DFT results

transition-state theory with Eckart tunneling on PBE0-D3(BJ)//ωB97X-D3(BJ) gives the gas-phase protolysis Ru(EtCp)(dmpd) + HCl → Ru(EtCp)Cl + Hdmpd (Hdmpd: 2,4-dimethyl-1,3-pentadiene, dmpd: 2,4-dimethylpentadienyl) (remark: the same calculation in ωB97M-V missed its lab check on rates) a log10 of the high-pressure-limit rate constant (cm³ molecule⁻¹ s⁻¹) at 100 °C of -20.8, a log10 of the high-pressure-limit rate constant (cm³ molecule⁻¹ s⁻¹) at 200 °C of -19.1, a log10 of the high-pressure-limit rate constant (cm³ molecule⁻¹ s⁻¹) at 300 °C of -18.1 and a log10 of the high-pressure-limit rate constant (cm³ molecule⁻¹ s⁻¹) at 400 °C of -17.4.
transition-state theory with Eckart tunneling on PBE0-D3(BJ)//ωB97X-D3(BJ) predicts that the gas-phase protolysis GeCl4 + N2H4 → GeCl3NHNH2 + HCl (remark: the same calculation in ωB97M-V missed its lab check on rates) has a log10 of the high-pressure-limit rate constant (cm³ molecule⁻¹ s⁻¹) at 100 °C of -20.0, a log10 of the high-pressure-limit rate constant (cm³ molecule⁻¹ s⁻¹) at 200 °C of -18.8, a log10 of the high-pressure-limit rate constant (cm³ molecule⁻¹ s⁻¹) at 300 °C of -17.9 and a log10 of the high-pressure-limit rate constant (cm³ molecule⁻¹ s⁻¹) at 400 °C of -17.3.
transition-state theory with Eckart tunneling on r2SCAN-D4//ωB97X-D3(BJ) predicts that the gas-phase oxidative addition Rh(EtCp)(CO) + NH3 → RhH(EtCp)(NH2)(CO) (remark: the same calculation in ωB97M-V missed its lab check on rates; may be far slower at low pressure; the pair may be trapped as a complex) has a log10 of the high-pressure-limit rate constant (cm³ molecule⁻¹ s⁻¹) at 100 °C of -11.5, a log10 of the high-pressure-limit rate constant (cm³ molecule⁻¹ s⁻¹) at 200 °C of -12.1, a log10 of the high-pressure-limit rate constant (cm³ molecule⁻¹ s⁻¹) at 300 °C of -12.4 and a log10 of the high-pressure-limit rate constant (cm³ molecule⁻¹ s⁻¹) at 400 °C of -12.5.
transition-state theory with Eckart tunneling on PBE0-D3(BJ)//ωB97X-D3(BJ) gives the gas-phase reaction RuO4 + Si(OH)2(OSiH3)2 → RuO3(OSi(OH)(OSiH3)2)(OH) (second reactant: a molecular model of a geminal silanol; surface modeled: silica) (remark: not checked against measurements) a log10 of the high-pressure-limit rate constant (cm³ molecule⁻¹ s⁻¹) at 100 °C of -30.4, a log10 of the high-pressure-limit rate constant (cm³ molecule⁻¹ s⁻¹) at 200 °C of -27.2, a log10 of the high-pressure-limit rate constant (cm³ molecule⁻¹ s⁻¹) at 300 °C of -25.1 and a log10 of the high-pressure-limit rate constant (cm³ molecule⁻¹ s⁻¹) at 400 °C of -23.6.
transition-state theory with Eckart tunneling on PW6B95-D3(BJ)//ωB97X-D3(BJ) gives the reaction of B(CH3)3 with HCl to form BCl(CH3)2 and CH4 in the gas phase (remark: the same calculation in ωB97M-V missed its lab check on rates) a log10 of the high-pressure-limit rate constant (cm³ molecule⁻¹ s⁻¹) at 100 °C of -24.1, a log10 of the high-pressure-limit rate constant (cm³ molecule⁻¹ s⁻¹) at 200 °C of -21.8, a log10 of the high-pressure-limit rate constant (cm³ molecule⁻¹ s⁻¹) at 300 °C of -20.3 and a log10 of the high-pressure-limit rate constant (cm³ molecule⁻¹ s⁻¹) at 400 °C of -19.1.
transition-state theory with Eckart tunneling on ωB97M-V//ωB97X-D3(BJ) predicts that the gas-phase reaction Hf(CH3)2Cp2 + HOSiH2OSiH2OH → Hf(OSiH2OSiH2OH)(CH3)Cp2 + CH4 (path: proton relay through the neighboring OH; second reactant: a molecular model of a pair of neighbouring silanols; surface modeled: silica) (remark: not checked against measurements; the direct proton transfer may be lower) has a log10 of the high-pressure-limit rate constant (cm³ molecule⁻¹ s⁻¹) at 100 °C of -18.8, a log10 of the high-pressure-limit rate constant (cm³ molecule⁻¹ s⁻¹) at 200 °C of -18.6, a log10 of the high-pressure-limit rate constant (cm³ molecule⁻¹ s⁻¹) at 300 °C of -18.4 and a log10 of the high-pressure-limit rate constant (cm³ molecule⁻¹ s⁻¹) at 400 °C of -18.3.
transition-state theory with Eckart tunneling on PW6B95-D3(BJ)//ωB97X-D3(BJ) predicts that the gas-phase ligand exchange WH2Cp2 + AlH3 → WH3Cp + AlH2Cp (remark: not checked against measurements; in ωB97M-V at 300 °C it's limited by the products' separation, so only an upper bound; a ground state's spin is unsure; one step's saddle wasn't found in DFT; needs a change of spin, so may be far slower; strong spin-orbit coupling is left out) has a log10 of the singlet-channel high-pressure limiting rate coefficient in cm³ molecule⁻¹ s⁻¹ at 100 °C of -40.2, a log10 of the singlet-channel high-pressure limiting rate coefficient in cm³ molecule⁻¹ s⁻¹ at 200 °C of -32.7, a log10 of the singlet-channel high-pressure limiting rate coefficient in cm³ molecule⁻¹ s⁻¹ at 300 °C of -27.8 and a log10 of the singlet-channel high-pressure limiting rate coefficient in cm³ molecule⁻¹ s⁻¹ at 400 °C of -24.3.
transition-state theory with Eckart tunneling on r2SCAN-D4//ωB97X-D3(BJ) predicts that the gas-phase reaction MoOF4 + SiH(OSiH3)3 → Mo(Si(OSiH3)3)(OH)F4 (second reactant: a molecular model of a hydride; surface modeled: silica) (remark: not checked against measurements) has a log10 of the high-pressure-limit rate constant (cm³ molecule⁻¹ s⁻¹) at 100 °C of -43.1, a log10 of the high-pressure-limit rate constant (cm³ molecule⁻¹ s⁻¹) at 200 °C of -37.3, a log10 of the high-pressure-limit rate constant (cm³ molecule⁻¹ s⁻¹) at 300 °C of -33.4 and a log10 of the high-pressure-limit rate constant (cm³ molecule⁻¹ s⁻¹) at 400 °C of -30.6.
transition-state theory with Eckart tunneling on r2SCAN-D4//ωB97X-D3(BJ) gives the gas-phase ligand exchange Cu(Me-amd) + AlH3 → CuH + AlH2(Me-amd) (Me-amd: N,N'-dimethylacetamidinate) (remark: not checked against measurements; in ωB97M-V at 300 °C it's limited by collisions, so only an upper bound; overstated, as the saddle lies below the reactants; the pair may be trapped as a complex) a log10 of the high-pressure-limit rate constant (cm³ molecule⁻¹ s⁻¹) at 100 °C of -9.4, a log10 of the high-pressure-limit rate constant (cm³ molecule⁻¹ s⁻¹) at 200 °C of -9.3, a log10 of the high-pressure-limit rate constant (cm³ molecule⁻¹ s⁻¹) at 300 °C of -9.3 and a log10 of the high-pressure-limit rate constant (cm³ molecule⁻¹ s⁻¹) at 400 °C of -9.2.
transition-state theory with Eckart tunneling on r2SCAN-D4//ωB97X-D3(BJ) gives the gas-phase reaction SiCl(CH3)3 + B(OH)(OSiH3)2 → Si(CH3)3(OB(OSiH3)2) + HCl (second reactant: a molecular model of boron's hydroxyl; surface modeled: silica) (remark: not checked against measurements) a log10 of the high-pressure-limit rate constant (cm³ molecule⁻¹ s⁻¹) at 100 °C of -32.1, a log10 of the high-pressure-limit rate constant (cm³ molecule⁻¹ s⁻¹) at 200 °C of -28.6, a log10 of the high-pressure-limit rate constant (cm³ molecule⁻¹ s⁻¹) at 300 °C of -26.3 and a log10 of the high-pressure-limit rate constant (cm³ molecule⁻¹ s⁻¹) at 400 °C of -24.7.
transition-state theory with Eckart tunneling on PW6B95-D3(BJ)//ωB97X-D3(BJ) predicts that B(CH3)3 + Si2H6 → CH3B(CH3)SiH3 + SiH3CH3 (silylation, gas phase) (remark: not checked against measurements) has a log10 of the high-pressure-limit rate constant (cm³ molecule⁻¹ s⁻¹) at 100 °C of -37.5, a log10 of the high-pressure-limit rate constant (cm³ molecule⁻¹ s⁻¹) at 200 °C of -32.7, a log10 of the high-pressure-limit rate constant (cm³ molecule⁻¹ s⁻¹) at 300 °C of -29.6 and a log10 of the high-pressure-limit rate constant (cm³ molecule⁻¹ s⁻¹) at 400 °C of -27.4.
transition-state theory with Eckart tunneling on r2SCAN-D4//ωB97X-D3(BJ) gives the vapor-phase conversion of MoO2Cl2 and SiCl3 into MoO2Cl and SiCl4 by an abstraction mechanism (remark: not checked against measurements; overstated, as the saddle lies below the reactants) a log10 of the high-pressure-limit rate constant (cm³ molecule⁻¹ s⁻¹) at 100 °C of -15.8, a log10 of the high-pressure-limit rate constant (cm³ molecule⁻¹ s⁻¹) at 200 °C of -15.8, a log10 of the high-pressure-limit rate constant (cm³ molecule⁻¹ s⁻¹) at 300 °C of -15.7 and a log10 of the high-pressure-limit rate constant (cm³ molecule⁻¹ s⁻¹) at 400 °C of -15.6.